First-principles data

[LDA] a parallel bilayer of CdI2-type ZnBr2 on SnS2 in AbC CaB stacking, sites lettered from the bottom, anions in capitals, strained to a common lattice (remark: not checked against measurements): interlayer sliding energy measured from the AbC AbC registry = 54.52 meV per unit cell, spacing of the atomic planes bounding the van der Waals gap = 3.701 Å, electrostatic potential jump from the vacuum below to the vacuum above = 33.8 mV
[PW6B95-D3(BJ)//ωB97X-D3(BJ)] gas-phase ligand exchange TiCpCl3 + SiH3N(CH3)2 → Ti(N(CH3)2)CpCl2 + SiH3Cl (remark: not checked against measurements): enthalpy of reaction at 298 K = 0.8 kJ mol⁻¹
[RPBE on r2SCAN geometries] Mo3Al (Pm-3n), Nb migration by the vacancy mechanism, on Mo's site, paired with a vacancy of Mo (remark: not checked against measurements; an upper bound; activation energies built on it missed their lab check): activation energy for migration in three dimensions = 3.37 eV, highest transition-state energy among the impurity hops, referenced to the ground-state impurity–vacancy complex = 3.25 eV
[r2SCAN] Co solute at the CSL-matched Mo(110)‖Ti(0001) interface, most open Mo site, substitutional, solute density 1 per 1.05 nm², matching ratio 15:14 surface cells, θ = 0.4°, Ti strain of 1.4% and -0.6% (remark: not checked against measurements; an idealized interface, with no sites tried inside the Ti; the partner has distorted): segregation energy relative to a substitutional site in bulk Mo (negative = favorable segregation) = -0.24 eV
[r2SCAN] complex of one oxygen vacancy and 2 fluorine atoms near the interface of orthorhombic-phase Hf0.5Zr0.5O2(100) on amorphous Al2O3, 0.7 angstroms inside the Al2O3 (amorphous) from interface 1 (remark: one site in one model; a lower structure may be missing; not checked against measurements): binding energy (positive if bound) relative to 2 free F atoms (Fermi level at the VBM of orthorhombic Hf0.5Zr0.5O2) = 5.79 eV, binding energy (positive if bound) relative to 2 free F atoms (Fermi level at mid-gap of orthorhombic Hf0.5Zr0.5O2) = 9.65 eV
[r2SCAN] Ir atom dissolved interstitially in amorphous HfAl2O5, total cell charge +1, mean over cells of the lowest-energy site (remark: a learned potential made the glass): net atomic charge of Ir from Bader analysis = 0.44 e, net spin moment = 0.0 μ_B
[HSE06 ΔSCF on r2SCAN+rVV10 geometries] Ge(100)-(2×1), with one OH and one H on each dimer, and every OH on the same side of the row, surface O atom (bonded to Ge, and to Zr of the adsorbate; level with the adsorbate-free surface's top heavy atom) beside the adsorbed product of the step O-H* + Zr(NMe2)4 → O-Zr(NMe2)3* + HNMe2, coverage 0.78 per nm² (remark: its lab check passed, but had no case like this; the product may have lower forms): binding energy Eb of the oxygen 1s level with respect to the vacuum level of the surface without adsorbates (calibrated to one measured line) = 534.74 eV
[HSE06 (relaxed in HSE06)] one H substituting for O in amorphous In-Ga-Sn oxide (In:Ga:Sn = 4:1:1), mean across sites (remark: a learned potential made the glass; not checked against measurements; leaves out levels buried in the valence band, so may be too shallow; some of its traps are shallow in r2SCAN, and may ionise in a larger cell): occupied KS defect level relative to the CBM, charge state -1 = -0.79 eV
[RPBE//rev-vdW-DF2] the reaction MoO2Cl2(g) + 5/3 BH3(g) → Mo(s) + 2/3 BCl3(g) + BH2OH(g) + H2O(g) (remark: this method missed its lab check, putting depositions too far uphill): electronic energy change of the reaction, ΔE = -1.99 eV, reaction free energy at 200 °C with each gas at 1 bar = -1.67 eV, reaction free energy at 300 °C with each gas at 1 bar = -1.65 eV, reaction free energy at 400 °C with each gas at 1 bar = -1.63 eV
[r2SCAN molecular dynamics] a-InGaZnO4, initially bare, after adding HCl at 7.7 nm⁻², recoil ejection of GaCl from the surface, kick along the outward normal to the group GaCl as a whole with ligands that it shared with its neighbours, which has 3 Ga-O, 1 Ga-Cl and 1 Cl-Zn bonds to the surface and whose Ga lies 4.11 Å below the highest atom, 1.16 nm² cell at 0 K, one trajectory after a recoil of 12.54 eV, the departing fragment being the kicked atoms with any ligands that hung on them, less any that have broken away (remark: may be off, as the trajectory didn't conserve energy well; a learned potential made the glass): μ of the departing fragment within its integration spheres at 111.8 fs = 0.00 μ_B, μ of the departing fragment within its integration spheres at 137.9 fs = 0.00 μ_B, μ of the departing fragment within its integration spheres at 172.87 fs = 0.00 μ_B, μ of the departing fragment within its integration spheres at 219.51 fs = 0.00 μ_B, μ of the departing fragment within its integration spheres at 272.73 fs = 0.00 μ_B, μ of the departing fragment within its integration spheres at 328.76 fs = 0.00 μ_B
[r2SCAN-D4/SMD//B3LYP-D4] Si-O bond cleavage in SiF2-O of ring SiF2O(SiH2O)3 by H3PO4 in water (SiO2 cluster model), 3 added explicit waters, c(etchant) = 1 mol/L, along the associative path (remark: this method missed its lab check; the change with temperature is unreliable): per-bond log10 TST rate (rate in s⁻¹) for 1 M etchant at T = 80 °C = 2.8, per-bond log10 TST rate (rate in s⁻¹) for 1 M etchant at T = 160 °C = 2.6
[CCSD(T) with measured sublimation enthalpies and rev-vdW-DF2's formation energy of the solid] reaction Ti(CH3)2Cp2(g) + 11 AlH3(N(CH3)3)(g) → Al3Ti(s) + AlCp(g) + 7 AlH2(CH3)(g) + 11 N(CH3)3(g) + 9/2 H2(g): enthalpy change of the reaction at 298 K = 6.12 eV